Q: What does r2SCAN+rVV10 give for the reaction Si-O-H* + Sn(NMe2)4 → Si-O-Sn(NMe2)3* + HNMe2 (next cycle's ligand exchange; following O-H* + SiCl4 → O-SiCl3* + HCl and then O-SiCl3* + H2O → O-SiCl2(OH)* + HCl and then O-SiCl2(OH)* + H2O → O-SiCl(OH)2* + HCl and then O-SiCl(OH)2* + H2O → O-Si(OH)3* + HCl; the grafted Si is bonded to one O of the surface) on α-cristobalite SiO₂(101) surface with 4.9 single silanol groups/nm² (computational cell spanning 1.63 nm^2)?
A: The highest occupied level of the slab relative to the vacuum level before the reaction is -7.95 eV, the E_LUMO of the slab vs. vacuum (before the step) is -1.39 eV and the change in outward dipole moment per cell from the initial surface to the transition state is 0.67 e Å.

Q: What does r2SCAN+rVV10 give for the reaction Si2Cl6 → SiCl3* + SiCl3* (dissociative adsorption; SiCl3 = trichlorosilyl) on bare anatase TiO₂(101) (computational cell spanning 1.16 nm^2)?
A: The highest occupied level of the slab relative to the vacuum level before the reaction is -7.85 eV, the E_LUMO of the slab vs. vacuum (before the step) is -4.97 eV, the change in outward dipole moment per cell from the initial surface to the transition state is -0.53 e Å and the Hirshfeld charge Q_Hirsh (reacting Ti, TS) is 0.89 e.

Q: What does r2SCAN+rVV10 give for the etch step (*Si)2(*SiH)Si• + CH3Cl(g) → (*Si)2(*SiH)SiCl + CH3(g) (the dangling bond taking Cl from CH3Cl) on Si(100)-(2×1), with one H on each dimer atom (1.18 nm² cell) (remark: its k-points omit Γ, so the gap may be too wide)?
A: The highest occupied level of the slab relative to the vacuum level before reaction is -5.10 eV, the energy of the lowest unoccupied state of the initial slab, referenced to vacuum is -3.97 eV and the highest occupied energy level of the slab relative to vacuum after the reaction step and removal of any gaseous product is -5.46 eV.

Task: estimate the r2SCAN+rVV10 result for the reaction N-H* + AlBr3 → N-AlBr2* + HBr (first ligand exchange) on β-Si₃N₄(0001) (NH₂: 6.0/nm², NH: 6.0/nm²) (computational cell spanning 1.50 nm^2).
Answer: highest occupied level of the slab relative to the vacuum level before the reaction -4.24 eV, E_LUMO of the slab vs. vacuum (before the step) -0.54 eV, highest occupied level of the slab relative to the vacuum level after the reaction and removal of any gaseous product -5.59 eV and E_LUMO of the reacted slab vs. vacuum (any gas-phase product removed) -1.42 eV

Task: estimate the r2SCAN+rVV10 result for the reaction SiH2Cl2(g) + NH2* → NH(SiH2Cl)* + HCl(g) (exchange with a surface group; the two bonds swap partners) at a surface Al atom on otherwise pristine AlN(101̄0) surface (one N neighbour carrying H, 1.23 nm² slab cell) (remark: its k-points omit Γ, so the gap may be too wide; the reference surface relaxed to a lower form; the surface rearranged as it relaxed).
Answer: highest occupied level of the slab relative to the vacuum level before the reaction -5.12 eV, E_LUMO of the slab vs. vacuum (before the step) -2.04 eV, highest occupied level of the slab relative to the vacuum level after the reaction and removal of any gaseous product -5.72 eV and E_LUMO of the reacted slab vs. vacuum (any gas-phase product removed) -2.46 eV

Q: What does r2SCAN+rVV10 give for the reaction O-H* + TaF5 → O-TaF4* + HF (first ligand exchange) on monoclinic HfO₂(1̄11) bearing 2.3 terminal OH and 2.3 bridging OH per nm² (hydroxylated) (computational cell spanning 1.31 nm^2)?
A: The highest occupied level of the slab relative to the vacuum level before the reaction is -7.02 eV, the E_LUMO of the slab vs. vacuum (before the step) is -2.18 eV, the highest occupied level of the slab relative to the vacuum level after the reaction and removal of any gaseous product is -7.55 eV and the E_LUMO of the reacted slab vs. vacuum (any gas-phase product removed) is -2.96 eV.

Q: What does r2SCAN+rVV10 give for the etch step (*Ge)2SiCl2 → the surface without it + SiCl2(g) (SiCl2 leaving; once the site has reacted with 1 HCl) on (100) surface of Si₀.₅Ge₀.₅ in the 2×1 reconstruction with one Cl at each end of every dimer (at the Si that starts bonded to Cl at 2.05, Cl at 2.07, Ge at 2.40 and Ge at 2.41 Å, whose 2.41 Å bond breaks, whose 2.40 Å bond breaks, 1.22 nm² cell) (remark: includes the strain of a crowded layer; its k-points omit Γ, so the gap may be too wide; one random arrangement of the alloy)?
A: The highest occupied level of the slab relative to the vacuum level before reaction is -6.29 eV, the energy of the lowest unoccupied state of the initial slab, referenced to vacuum is -4.81 eV, the highest occupied energy level of the slab relative to vacuum after the reaction step and removal of any gaseous product is -6.38 eV and the E_LUMO − E_vac of the slab (after the step, any gaseous product desorbed) is -5.67 eV.

Q: What does r2SCAN+rVV10 give for the etch step (*Ge)GeHCl2 + HCl(g) → *GeH + GeHCl3(g) (HCl breaking the last Ge-Ge back bond) on Ge(111), with one H on each top Ge atom (1.25 nm² cell) (remark: its k-points omit Γ, so the gap may be too wide)?
A: The highest occupied level of the slab relative to the vacuum level before reaction is -5.13 eV, the energy of the lowest unoccupied state of the initial slab, referenced to vacuum is -3.64 eV and the highest occupied energy level of the slab relative to vacuum after the reaction step and removal of any gaseous product is -4.69 eV.